When Hf$_{2}$Sb in P4/nmm, #129 is calculated with rVV10, the mean atomic volume is 22.6 Å³/atom.
When cubic perovskite PbSnO3 in Pm-3m (at 9 GPa) is calculated with BLYP, the effective mass of electrons is 0.24 m_0.
We ran SCAN on SiC in P6$_{3}$/mmc, #194 and found that its electronic density of states near the Fermi level (within about 0.2 eV) is 0.079 states/eV per atom and its energy relative to the P63mc phase is 845.8 meV atom⁻¹.
We ran GGA-PBE on cubic GeTe in Fm$\bar{3}$m, #225 and found that its lattice parameter along the a axis is 5.998 angstrom, its D$_{calc}$ is 6.165 g/cm³ and its nearest-neighbor distance averaged over all atoms is 2.999 angstrom. In the lab, GeTe (Fm-3m) shows a = 6.01 Å (β, rock-salt, high-temperature phase, stable above 630-700 K) and a density of 6.14 g/cm³ (halite).
We ran PET-OMat-S (machine-learned potential) on CuCo5S8 in F-43m (+1% biaxial strain in the (111) plane) and found that its mean atomic volume is 14.9 Å³/atom.
When Al$_{5}$Co$_{2}$ in P6$_{3}$/mmc, #194 ((0001) biaxial strain, ε = +3%) is calculated with GGA-PBEsol, the electronic density of states near the Fermi level (within about 0.4 eV) is 0.328 states/eV per atom, the E(ε) − E(0) is 21.49 meV atom⁻¹ and the ⟨σ$_{∥}$⟩ (tension positive) is 8.114 GPa.
We ran PBE+D3(BJ) on PtWS$_{4}$ in C2/m, #12 and found that its electronic density of states near the Fermi level (within about 0.2 eV) is 0.466 states/eV per atom.
We ran r²SCAN on ScZnInO4 in R3m (+0.75% biaxial strain in the (11-20) plane) and found that its effective mass of electrons is 0.28 m_0.